When gaseous Lu(C15H26NSi)(C4H14NSi2)2 (C15H26NSi has SMILES Cc1c(C)c(C)[c-]([Si](C)(C)N2CCCC2)c1C, C4H14NSi2 has SMILES C[SiH](C)[N-][SiH](C)C) (from the crystal with space group P21/c, 4 formula units per primitive cell) is calculated with rev-vdW-DF2, the magnitude of the molecular dipole is 4.82 D, the mean distance between bonded lutetium and nitrogen atoms is 2.324 Å and the mean distance between bonded lutetium and carbon atoms is 2.632 Å. When gaseous Cr(C9H10S)(CO)3 (C9H10S has SMILES CC1SCc2ccccc21) (from the crystal, s.g. P21, 2 f.u./primitive cell) is calculated with rev-vdW-DF2, the magnitude of the molecular dipole is 6.36 D, the lowest vibrational frequency in the harmonic approximation is 24 cm⁻¹ and the mean distance between bonded chromium and carbon atoms is 2.080 Å. We ran rev-vdW-DF2 on gaseous Fe(C11H11ClSi) (C11H11ClSi has SMILES C[Si](Cl)(c1ccc[cH-]1)c1ccc[cH-]1) (from the crystal with space group Cc, 2 formula units per primitive cell) and found that its magnitude of the molecular dipole is 2.48 D, its lowest vibrational frequency in the harmonic approximation is 75 cm⁻¹ and its mean distance between bonded iron and carbon atoms is 2.035 Å. When gaseous Lu(C5Me5)2(allyl) (from the crystal with space group I-4, 4 formula units per primitive cell) is calculated with rev-vdW-DF2, the magnitude of the molecular dipole is 1.49 D and the mean distance between bonded lutetium and carbon atoms is 2.584 Å.